First-principles data

formula; space group; system; functional; remark; total-energy difference E − E_R3m [meV per atom]
AgBiTe2; R-3m; initialized in the P-3m1 phase; PET-OMAD-S (machine-learned potential); -; -178.6
NbS2; Pa-3; -; PET-OMAD-S (machine-learned potential); doubtful: it includes the strain energy of another functional's geometry; 417.9
rock-salt InN; Fm-3m; -; GFN1-xTB (tight binding); -; 131.3
4H-SiC; -; starting from P63mc structure 1; DFT (r2SCAN); -; -0.49
SrBi2S4; R-3m; -; SG4; doubtful: it includes the strain energy of another functional's geometry; -176.3
β-HgS; F-43m; -; vdW-DF3-opt2; doubtful: it includes the strain energy of another functional's geometry; -3.47